Simulation summary

Formula, Symmetry, System, Functional, Remark, Result
Ge4Se3S, P-1, "I on S's site, an ordered alloy, in the growth that favours it most, with chemical potentials relative to the elements of -1.06 eV for I and -0.6 eV for S", r2SCAN+rVV10 with HSE06 band edges, not converged with the cell's size; not checked against measurements, formation energy with Fermi level at valence band top (charge +1) 0.83 eV; formation energy with Fermi level in mid gap 1.55 eV
wurtzite Zn0.67Mg0.33O with Ca on 16.7% of the cation sites, -, "stress-free, one quasi-random Zn24Mg16Ca8O48 cell", r²SCAN, not checked against measurements, longitudinal sound speed along c at open circuit 6.46 km/s
bare RuAl(110), -, "surface Ru atom (bonded to H, 6 Al and 4 Ru, and to C and Pt of the adsorbate; 0.3 Å above the adsorbate-free surface's top heavy atom) beside intact adsorbed Pt(MeCp)Me3, coverage 1.00 per nm²", RPBE ΔSCF on r2SCAN+rVV10 geometries, "its lab check passed, but had no case like this; partly dissociated, with a bond stretched by over 18%; its calibration, in a metal, may not carry over; at best metastable, as a reacted form is lower", "core-level Ru 3d5/2 binding energy (from the Fermi level, calibrated to one measured line) 279.04 eV"
vitreous Sc2O3, -, "one N2 molecule, at one cell's bottleneck, in a ring of 4 Sc and 4 O atoms, centred 0.56 Å from the nearest atom of the undisturbed glass, closest contact N to Sc 2.19 Å, at the transition state", r2SCAN+rVV10, "a learned potential made the glass; bonds of the glass change; for the intact gas, which may also react with the glass; a lower path may be missing", harmonic wavenumber of the guest with the glass held still (highest mode) 2320 cm-1; harmonic wavenumber of the guest with the glass held still (2nd highest mode) 430 cm-1; harmonic wavenumber of the guest with the glass held still (3rd highest mode) 330 cm-1; harmonic wavenumber of the guest with the glass held still (4th highest mode) 290 cm-1; harmonic wavenumber of the guest with the glass held still (5th highest mode) 230 cm-1
"Si(100)-(2×1), with one Br on each dimer atom, after replacing 1.7 Br per nm² by F", -, "reaction Br(surface) + 1/2 F2(g) → F(surface) + 1/2 Br2(g), 1.18 nm² cell", RPBE//r2SCAN+rVV10, r2SCAN+rVV10 missed its lab check on metals, mean reaction energy (from zero up to this coverage) -2.60 eV
"GaN(0001), with NH2 on three in four of the top Ga atoms and NH3 on the rest, after adsorbing 5.7 HCl per nm²", -, 1.05 nm² cell, r2SCAN+rVV10, "a rebuilt layer, which a real surface needn't reach; the polar slab has an unscreened field", number of broken back bonds in the cell 9
low-cristobalite SiO2(101) (single-silanol coverage: 4.9 nm⁻²), -, "band of the scissor of OH2 bonded to La (one mode per cell) at the reacting site after the step La-O-H* + Hf(NMe2)4 → La-O-Hf(NMe2)3* + HNMe2 (earlier: LaCp3 binds at O-H and loses Cp as CpH, then H2O replaces the grafted group's Cp with OH, releasing CpH (twice)), 1.6 nm² cell", GGA-PBEsol, "not checked against measurements; another conformer than in r2SCAN+rVV10; other bonds also changed, which the equation doesn't show; the product may have lower forms; rough, from few k-points", "infrared intensity (per cell, summed over both in-plane directions) 86 km/mol"
orthorhombic titanium monosilicide (TiSi), "Pnma, no. 62", "S_i center, most stable site, S next to 4 Ti and 4 Si, S taken from S2 gas", r²SCAN, not checked against measurements, solution energy (without zero-point energy) 2.43 eV; solution energy (with zero-point energy) 2.47 eV
complex formation in water (C2H5NO2 + [Hf(OH)6]²⁻ → [Hf(C2H3NO2)(OH)4]²⁻ + 2 H2O), -, "ligand, in any protonation state: acetohydroxamate", ωB97M-V/SMD//B3LYP-D4 with 12 explicit outer waters, "not checked against measurements, and ωB97M-V/SMD's mean absolute error on binding constants is 2.5 log units; a structure keeps a stray imaginary mode", log10 of the equilibrium constant at 25 °C 5.1; standard Gibbs energy of reaction at 25 °C -29.0 kJ/mol
amorphous In-Zn oxide (In:Zn = 1:5), -, "Zn atom (neighbours O at 1.83, 1.89 and 1.94 Å; nearest metal Zn at 2.65 Å; 2.32 Å from the defect) at an O vacancy (charge +2; the missing O was bonded to 2 In and 2 Zn; nearest metals Zn at 2.3 Å, Zn at 2.4 Å, In at 2.4 Å, In at 2.7 Å and Zn at 2.9 Å)", LAK ΔSCF on r2SCAN geometries, "not checked against measurements; a learned potential made the glass; without the cell's charged background, about 0.2 eV higher per unit of positive charge", core-level Zn 2p binding-energy shift (relative to its element's mean in the defect-free film) 0.53 eV
"bare Si0.5Ge0.5(100), with buckled dimers (p(2×2))", -, "F atom (bonded to Si of the surface; F-surface Si 1.61 Å) of reacted ClF3 (split into Cl (on Ge) and 3 × F (on Si)), coverage 0.82 per nm²", HSE06 ΔSCF on r2SCAN+rVV10 geometries, not checked against measurements; one random arrangement of the alloy; other products may be lower, "core-level F 1s binding-energy shift (relative to F bonded to Cl in gaseous ClF3, a mean over 3 such atoms) -3.39 eV"
rutile stannic oxide, -, "Ca_Sn center, charge +1, spin 3/2, about Cs symmetry, nucleus: Sn with 6 O at 2.00 to 2.11 Å, 2.09 Å from the atom with the most spin", HSE, the ground state is unsure, net spin on the atom (in its Voronoi cell) -0.014 electrons; net s spin on the atom (in its PAW sphere) -0.008 electrons; net p spin on the atom (in its PAW sphere) -0.016 electrons; net d spin on the atom (in its PAW sphere) -0.005 electrons; net f spin on the atom (in its PAW sphere) 0.003 electrons